Simulation summary

Crystal & Space group & Theory & Energy above hull [meV/atom] & Cohesive energy [eV/atom] & Density [g/cm³] \\
\hline
BaV2O4(SeO3)2·H2O & P21/c, #14 & DFT (r2SCAN) & 0.0 & 4.76 & 3.82 \\